Computed values

At the r²SCAN level, ordered Mg₀.₈Zn₀.₂O (space group I4/mmm) shows a net moment of 0.00 μB per atom. At the r²SCAN level, CaHfNa₂O₄ (space group Cm) shows a net moment of 0.00 μB per atom. At the r²SCAN level, MgB₂O₄ (magnesium metaborate) (space group C2/c) shows a net moment of 0.00 μB per atom. At the r²SCAN level, Hf2ZrTiH4 (space group Cmmm) shows a net moment of 0.00 μB per atom.